Simulation summary

| Crystal | Space group | System | Method | Remark | Computed minimum direct band gap [eV] |
|---|---|---|---|---|---|
| PtSbAs | #198 | (001) surface plane, 12.4 Å thick film | DFT (PBEsol) | doubtful: the gap is so narrow that the bands may be crossed or inverted | 0.079 |
| BaScAuS3 | #63 | (110) surface plane, 11.3 Å thick film | HSE06 hybrid DFT | - | 2.491 |